Computed values

[DFT (PBEsol)] intermetallic LiZrRhPb in F-43m, #216: ν_H = 0.299, polycrystalline P-wave velocity = 4.543 km/s, aggregate shear-wave velocity V_S = 2.432 km/s, Debye temperature (elastic) = 314.4 K
[DFT (LDA)] rubidium potassium sodium arsenide (RbKNaAs) in F-43m, #216: ν_H = 0.317, polycrystalline P-wave velocity = 3.254 km/s, aggregate shear-wave velocity V_S = 1.685 km/s, Debye temperature (elastic) = 185.7 K